Calculated properties

When NbMo (space group Pm-3m) (double counting: fixed, kelvin: 600) is calculated with PBEsol+DMFT at 600 K with a fixed double counting, the magnetic ions' share of the states at the poorer edge of the gap by DMFT, taken as 0 if there is no gap or a wide band sets it is 0.00 %.
When WAl (space group P4/nmm) is calculated with PBEsol+DMFT at 600 K with a fixed double counting, the magnetic ions' share of the states at the poorer edge of the gap by DMFT, taken as 0 if there is no gap or a wide band sets it is 0.00 %.
When L21 Rh2NiSn (u: 5.0, double counting: fixed, bands: pbesol, kelvin: 600) is calculated with PBEsol+DMFT at 600 K with U = 5 eV and a fixed double counting, the magnetic ions' share of the states at the poorer edge of the gap by DMFT, taken as 0 if there is no gap or a wide band sets it is 0.00 %.
We ran r²SCAN+DMFT at 600 K with a fixed double counting on Fe3Rh4Al (space group P4/mmm) and found that its magnetic ions' share of the states at the poorer edge of the gap by DMFT, taken as 0 if there is no gap or a wide band sets it is 0.00 % and its mean lasting moment of the Fe atoms by DMFT is 2.85 μB.